Q: What does rev-vdW-DF2 give for CH3OH adsorbed on Ir(111) with an Cl precoverage of 7.8 nm⁻² (1.03 nm² cell) (remark: the layer rearranges into a higher form than its reference, and a lower one may exist; the search may have missed a lower arrangement of the layer)?
A: The shortest O–Ir bond length between adsorbate and surface is 2.14 Å, the length of the longest C-H bond within the adsorbed species is 1.10 Å, the C–O bond length in the adsorbate is 1.44 Å and the O–H bond length in the adsorbate is 1.00 Å.